Q: What does B3LYP-D4/C-PCM give for the aqueous cleavage of the Si-Ge bond of SiH(GeH3)F-GeH3 (a cluster model of SiGe) by OH⁻ (3 further explicit waters, etchant at 1 mol/L, associative path) (remark: this method missed its lab check; ωB97M-V's barriers for Ge and SiGe are far above those from measured etch rates)?
A: The Gibbs energy rise at 25 °C (between the two points that set ωB97M-V's barrier) is 36.7 kJ/mol.

Q: What does RPBE on r2SCAN geometries give for Be on Ru's site in amorphous Ru70Ta30 (mean over sites) (remark: the same calculation in r2SCAN missed its lab check; a learned potential made the glass; some hops differ from the host atom's; sites were chosen for an easy hop of the host's atom)?
A: The activation energy of the vacancy hop relative to Ru's own (barrier difference less binding) is -0.04 eV.

Task: estimate the PBEsol on r2SCAN geometries result for interstitial Cr in TiSi2 in Cmcm (remark: not checked against measurements).
Answer: solution energy (against bulk Cr) 1.99 eV

Task: estimate the LAK on r2SCAN geometries result for an In atom (bonded to 6 O; 2.70 Å from the defect) at an O vacancy with one H 2.2 Å away (charge -1; as H on metal; the missing O was bonded to 4 In; the metals nearest to the vacant site are In at 1.8 Å, In at 2.0 Å, In at 2.4 Å, In at 2.6 Å and In at 3.7 Å) in amorphous indium gallium zinc oxide with an atomic ratio of In:Ga:Zn = 3:1:1 (remark: such values missed their lab check, which had only other elements; a learned potential made the glass; it may ionize in a larger cell; metals trap two of the electrons, and in HSE06 such forms are almost never as stable as charge +1).
Answer: quadrupole coupling C_Q of ¹¹⁵In 187 MHz

Q: What does CCSD(T)//ωB97X-D3(BJ) give for the gas-phase dissociative electron attachment e⁻ + PCl2(NEt2) → PCl2 + NEt2⁻ (remark: not checked against measurements)?
A: The thermochemical threshold energy at 0 K is 2.42 eV.

Q: What does PBEsol ΔSCF on r2SCAN+rVV10 geometries give for an O atom (in C4H12NO3Si; bonded to 2 O) of the adsorbed product of the step O-SiMe2(NMe2)* + O3 → O-SiMe(NMe2)(OOOMe)* (earlier: SiMe2(NMe2)2 binds at O-H and loses NMe2 as HNMe2) on α-cristobalite SiO₂(101) surface with 4.9 single silanol groups per nm² (coverage 0.61 × 10¹⁴ cm⁻²) (remark: not checked against measurements; the product may have lower forms; less sure, as electrons probably drifted into a level that the hole pulls down)?
A: The core-level O 1s binding-energy shift (relative to O bonded to 2 O in gaseous O3) is -7.27 eV.

Q: What does LAK on r2SCAN geometries give for the O atom (of those within 4 Å) whose 1s level changes most at interstitial H (charge -1) in amorphous indium gallium zinc oxide with an atomic ratio of In:Ga:Zn = 1:4:1 (remark: such values missed their lab check; a learned potential made the glass; some sites include a lasting rearrangement of the glass; most sites probably have a lower form)?
A: The size of the quadrupole coupling C_Q of ¹⁷O (mean over the 3 sites where it's bonded to 2 In and 1 Ga) is 4.98 MHz, the size of the quadrupole coupling C_Q of ¹⁷O (mean over the 4 sites where it's bonded to 1 In and 2 Ga) is 4.00 MHz and the size of the quadrupole coupling C_Q of ¹⁷O (mean over the 4 sites where it's bonded to 1 In, 2 Ga and 1 Zn) is 2.57 MHz.

Task: estimate the HSE06-D3(BJ)//r2SCAN+rVV10 result for the etch step *OH + *OH → *O + H2O(g) (H2O forming from OH and a neighbouring OH; once the site has reacted with 2 HF) on clean bixbyite In₂O₃(111) surface (simulation cell of 1.78 nm²) (remark: not checked against measurements; the initial surface may have a lower form).
Answer: reaction energy (to the separated products) 2.67 eV

Q: What does DFT (r2SCAN) give for a C substitutional on O paired with a vacancy on the O sublattice in HfO₂ in Pca2₁ (charge +3, at a 3-fold site of O and a 4-fold site of O, C1 symmetry, atom: the defect's C, with 1 O and 3 Hf as neighbours)?
A: The on-site force constant (stiffest axis, with all other atoms held) is 33.9 eV/Å², the on-site force constant (middle axis, with all other atoms held) is 9.24 eV/Å² and the on-site force constant (softest axis, with all other atoms held) is 4.95 eV/Å².

Q: What does ωB97M-V//ωB97X-D3(BJ) give for the gas-phase protolysis NbH2F3 + H2 → NbH3F2 + HF (remark: this method missed its lab check on activation energies)?
A: The activation enthalpy at 298 K (from separated reactants, singlet path) is 118.4 kJ/mol.

Q: What does HISS give for substitutional Fe on an In site near the amorphous HfO₂/amorphous In₂O₃ interface (3.0 Å into the a-In₂O₃ from interface 1) (remark: one site in one model; shallow levels aren't counted; includes a wider rearrangement of the stack)?
A: The stable charge with the Fermi level at the VBM of amorphous In2O3 is 3 e and the stable charge with the Fermi level at the CBM of amorphous In2O3 is 0.00 e.

Task: estimate the DFT (PBEsol) result for an adsorbed Nb atom on the Si termination of C40 NbSi₂(10-12) (without reconstruction, thermodynamically most stable termination) (remark: not checked against measurements; its lowest form is Nb on Si's site plus Si adatom; this ideal face wouldn't be stable in equilibrium).
Answer: effective formation energy (against the bulk, stoichiometric crystal at 300 °C) 1.50 eV